r²SCAN gives Rb3PO4 (Pnma) a mean phonon frequency (Rb) of 88 cm-1, a mean phonon frequency (P) of 620 cm-1 and a mean phonon frequency (O) of 444 cm-1.